Simulation summary

- (101)-oriented alpha-cristobalite SiO2 with a silanol number of 4.9 OH/nm2 (all single silanols), reaction In-O-H* + InMe3 → In-O-InMe2* + CH4 (next cycle's ligand exchange; following O-H* + InMe3 → O-InMe2* + CH4 and then O-InMe2* + H2O → O-InMe(OH)* + CH4 and then O-InMe(OH)* + H2O → O-In(OH)2* + CH4; the grafted In is bonded to one O and one OH of the surface), 1.63 nm² supercell: r2SCAN+rVV10 (remark: other bonds change too; the reference surface relaxed to a lower form; the starting fragment isn't quite the equation's) length of the newly formed In–O bond in the product 2.29 Å